Simulation summary

We ran PET-OMAD-S (machine-learned potential) on AgCuAl2Te4 (silver copper aluminum telluride) [I-4, tetragonal] (+3% (100) biaxial strain) and found that its cell volume per atom is 29.0 Å3/atom. When titanium diselenide [P4_2/mnm, tetragonal] is calculated with DFT-LDA (remark: without LO-TO splitting), the highest-frequency Γ mode without LO–TO splitting is 328 cm-1. When Cs2CaCd2S4 (cesium calcium cadmium sulfide) [C2/m, monoclinic] (+2.4% [100] uniaxial strain) is calculated with AM05, the cell volume per atom is 29.2 Å3/atom. We ran HISS on Ba2O2Te [C2/m] and found that its calculated band gap is 2.26 eV.